First-principles data

1. diamond (carbon), substitutional Y dopant (Y_C): r²SCAN closest yttrium–carbon distance, charge state -1 1.94 Å, displacement of Y from the lattice site in charge state -1 0.11 Å